Within one-shot HSE06 on r2SCAN+rVV10 orbitals and geometries, a slab model of the antipolar orthorhombic Pbca HfO2 (100) surface (free-standing, 6 cation layers) (hkl for a 10.0 × 5.2 × 5.0 Å cell, ε_biax = -3%, bare) (remark: not checked against measurements) is found to have a relative energy of the identically strained bulk counterpart (unstrained monoclinic P21/c bulk taken as zero) of 147.4 meV per cation.
a polar o-phase (Pca21) ZrO2 (111) film with 5 layers of metal ions and vacuum on both sides (ε_biaxial = +1.5%, bare slab, polar axis ∥ [001]) was studied in LDA on r2SCAN+rVV10 geometries (remark: not checked against measurements), where its relative energy of the identically strained bulk counterpart (unstrained monoclinic P21/c bulk taken as zero) equals 77.5 meV per cation and its vacuum level difference between the polar faces (positive minus negative) equals -1.08 eV.